Computed values

TaNb3Se2 in P4mm, +3% biaxial strain in the (001) plane by HSE12s+SOC => density of states within about 0.2 eV of the Fermi energy 0.432 states/eV per atom
Ti3Sn in #221 by GGA-PBEsol => density of states within about 0.2 eV of the Fermi energy 1.477 states/eV per atom, mean Fermi speed 2.046 10⁵ m/s
YHf2N3 in #164 by HSE03+SOC => density of states within about 0.2 eV of the Fermi energy 0.222 states/eV per atom
TiNi2Si2 in #139 by HSE => density of states within about 0.2 eV of the Fermi energy 0.516 states/eV per atom, modulus of rigidity (Hill average) 60.39 GPa, Hill-averaged Young's modulus 163.2 GPa, second-order elastic constant C11 209.3 GPa, second-order elastic constant C12 154.8 GPa, second-order elastic constant C13 160.8 GPa